Calculated properties

## Ni3In (#194), uniaxially strained by -0.8% along [0001]
HSE06 hybrid DFT results
remark: doubtful
volume: 13.1 Å³/atom

## TaW2S4Se2 (P3m1), +2.25% biaxial strain in the (0001) plane
rMGGAC results
remark: doubtful: the result may have an error that comes from the set-up or the analysis
density of states within about 0.2 eV of the Fermi level: 0.269 states/eV per atom

## rock-salt HgSe
DFT-LDA results
density of states within about 0.2 eV of the Fermi level: 0.500 states/eV per atom
mean Fermi velocity: 7.251 10⁵ m/s

## CSe2 (#164)
DFT-LDA results
density of states within about 0.2 eV of the Fermi level: 0.548 states/eV per atom
mean Fermi velocity: 6.304 10⁵ m/s
energy relative to the Pnma structure: 466.2 meV/atom

## Pb2SnCdTe4 (#160), R3m ordered phase, 20% dissimilar pairs
DFT-LDA results
theoretical band gap: 0.18 eV

## Ba2IrNiCd4 (#38)
SevenNet-l3i5 (machine-learned potential) results
lowest optical phonon at the zone centre (negative if imaginary): 45.07 cm⁻¹

## CaB2Se4 (Cccm)
r2SCAN meta-GGA results
theoretical smallest direct gap: 1.785 eV

## Sr2FeNbO6 (#12)
PBEsol+SOC results
remark: not the ground state
density of states within about 0.2 eV of the Fermi level: 0.205 states/eV per atom
largest spin moment on one atom: 3.869 μB
largest orbital moment on one atom, in size: 0.026 μB

## CoPtGeSi3 (R3m)
r2SCAN meta-GGA results
elastic constant C33: 199.1 GPa
elastic constant C44: 47.08 GPa
Poisson's ratio (Hill average): 0.372
longitudinal speed of sound in a polycrystal: 5.364 km/s
transverse speed of sound in a polycrystal: 2.425 km/s
elastic Debye temperature: 332.6 K

## C8H6I4 (#2), under 1.5 GPa
r2SCAN+D3(BJ) results
hole mass (harmonic mean over directions): 0.954 m_e

## Sc4NiZnAlGa (#160)
r2SCAN meta-GGA results
density of states within about 0.2 eV of the Fermi level: 0.545 states/eV per atom

## MoWN2 (#187), under 5 GPa
DFT (PBEsol) results
density of states within about 0.4 eV of the Fermi level: 0.531 states/eV per atom

## IrYF6 (R-3)
BLYP results
volume: 18.4 Å³/atom

## C4H6S2 (#14)
r2SCAN+D3(BJ) results
theoretical smallest direct gap: 1.876 eV

## C30H12S4 (#2)
r2SCAN+D3(BJ) results
theoretical band gap: 0.86 eV

## Li2BaGeSTeSe2 (#8), in the unit cell of Li2BaSiSTeSe2
HSE06 hybrid DFT results
theoretical smallest direct gap: 1.976 eV